Computed values

SrMg2V2O8 [I41cd]; an optimally tuned hybrid with spin-orbit coupling; theoretical band gap: 6.1 eV